Calculated properties

rutile TiO₂ [P4₂/mnm], Ir substituting for Ti, charge +3, spin 1, about D2h symmetry, nucleus: Ti with 6 O at 1.91 to 2.09 Å, 3.65 Å from the atom with the most spin, mean of 4 alike | HSE (remark: hardly checked against measurements for such a metal; the ground state is unsure) | smallest-magnitude principal value of the ⁴⁷Ti hyperfine tensor -0.49 MHz | intermediate-magnitude principal value of the ⁴⁷Ti hyperfine tensor -0.56 MHz | ⁴⁷Ti principal hyperfine coupling constant (largest in magnitude) -1.02 MHz | core contribution to A_iso(⁴⁷Ti) -0.10 MHz